First-principles data

| Formula | Space group | Method | Saturation magnetisation μ_0M_s [T] | Fermi-level spin polarization [%] |
|---|---|---|---|---|
| SrAg2MnS4 | I-42m | DFT (r2SCAN) | 0.22 | 60 |